[PBE] AgSbS2 [Pmmm], +1.6% (001) biaxial strain: density of states within about 0.2 eV of the Fermi energy = 0.549 states/eV per atom, mean Fermi speed = 5.175 10⁵ m/s
[revTPSS] Ga3NPAs [P3m1], +3.6% biaxial strain in the (11-20) plane: density of states within about 0.2 eV of the Fermi energy = 0.086 states/eV per atom
[rVV10] Fe2OSe [P4/mmm] (remark: not the ground state): density of states within about 0.2 eV of the Fermi energy = 1.141 states/eV per atom, mean Fermi speed = 2.640 10⁵ m/s, spin polarisation near the Fermi level = -51.93 %, polycrystalline shear modulus in the Voigt-Reuss-Hill approximation = 43.07 GPa, VRH-averaged elastic modulus E = 108.3 GPa, highest spin magnetic moment among all atomic sites = 2.492 Bohr magnetons
[PBE] ordered GaSb0.75As0.25 [P3m1]: density of states within about 0.2 eV of the Fermi energy = 0.037 states/eV per atom
[PBEsol] Cu3AgTi2 [P3m1]: density of states within about 0.2 eV of the Fermi energy = 0.822 states/eV per atom
[PBE] ReWO6 [P4/mmm], +3% (110) biaxial strain: density of states within about 0.2 eV of the Fermi energy = 0.187 states/eV per atom, average in-plane stress (σ_xx + σ_yy)/2 (tensile > 0) = 11.47 GPa
[PBE] Rh2Se3 [R-3c], under 1.5 GPa (remark: doubtful): density of states within about 0.2 eV of the Fermi energy = 0.233 states/eV per atom
[r2SCAN] famatinite-type Cu3AsSe4, under uniaxial strain of +1.5% in the [001] direction, other dimensions fixed: density of states within about 0.2 eV of the Fermi energy = 0.303 states/eV per atom
[optB88-vdW] SnHfP2I2 [Pm]: density of states within about 0.2 eV of the Fermi energy = 0.333 states/eV per atom
[PBEsol] Fe5Ni3 [C222], +2% biaxial strain in the (001) plane, other dimensions held: density of states within about 0.2 eV of the Fermi energy = 0.872 states/eV per atom, spin polarisation near the Fermi level = -56.00 %, highest spin magnetic moment among all atomic sites = 2.605 Bohr magnetons, strain energy per atom = 11.86 meV atom⁻¹, average in-plane stress (σ_xx + σ_yy)/2 (tensile > 0) = 8.678 GPa
[PBEsol] RuRhCo2 [P4/mmm]: density of states within about 0.2 eV of the Fermi energy = 1.346 states/eV per atom, mean Fermi speed = 3.596 10⁵ m/s, spin polarisation near the Fermi level = -9.21 %, highest spin magnetic moment among all atomic sites = 1.084 Bohr magnetons
[r2SCAN] Ti2ZrHfSi4 [Pmmm]: density of states within about 0.2 eV of the Fermi energy = 0.500 states/eV per atom
[PBE] face-centered cubic Ir: density of states within about 0.2 eV of the Fermi energy = 0.942 states/eV per atom, mean Fermi speed = 7.713 10⁵ m/s
[PBE] Ba2TiNbS6 [P-3m1], -0.8% uniaxial strain along [1-100] (remark: doubtful): density of states within about 0.2 eV of the Fermi energy = 0.108 states/eV per atom
[PBE] ordered FeS0.5Se0.5 [P21/m], [100] axis strained uniaxially by -1% (remark: doubtful): density of states within about 0.2 eV of the Fermi energy = 0.432 states/eV per atom
[PBE+D3(BJ)] NbWS3Te [P3m1]: density of states within about 0.2 eV of the Fermi energy = 0.696 states/eV per atom
[PBEsol] HAsTe3 [R-3]: density of states within about 0.2 eV of the Fermi energy = 0.467 states/eV per atom
[PBEsol] ordered ZrSi0.5Ge0.5 [Pmn21], -2% (001) biaxial strain: density of states within about 0.2 eV of the Fermi energy = 0.262 states/eV per atom, strain energy per atom = 14.32 meV atom⁻¹, average in-plane stress (σ_xx + σ_yy)/2 (tensile > 0) = -6.666 GPa
[PBE] GaYN2 [P4/mmm] (remark: doubtful): density of states within about 0.2 eV of the Fermi energy = 0.140 states/eV per atom
[PBEsol] ordered Ta0.75Nb0.25C [C2/m], +2% (001) biaxial strain: density of states within about 0.2 eV of the Fermi energy = 0.343 states/eV per atom, strain energy per atom = 18.79 meV atom⁻¹, average in-plane stress (σ_xx + σ_yy)/2 (tensile > 0) = 13.32 GPa
[PBE] SnBaS3 [P3m1] (remark: doubtful): density of states within about 0.2 eV of the Fermi energy = 0.262 states/eV per atom
[PBE] hcp Ag [P63/mmc], [0001] axis strained uniaxially by -0.5%: density of states within about 0.2 eV of the Fermi energy = 0.295 states/eV per atom, strain energy per atom = 0.173 meV atom⁻¹, uniaxial stress (tension positive) = -0.579 GPa
[WC] Co4HfZrSi4 [C2/m], +1.5% uniaxial strain along [001], other dimensions held: density of states within about 0.2 eV of the Fermi energy = 0.573 states/eV per atom
[PBEsol] ordered NbAs0.5P0.5 [Imm2], -0.8% (001) biaxial strain: density of states within about 0.2 eV of the Fermi energy = 0.178 states/eV per atom, strain energy per atom = 2.430 meV atom⁻¹, average in-plane stress (σ_xx + σ_yy)/2 (tensile > 0) = -2.843 GPa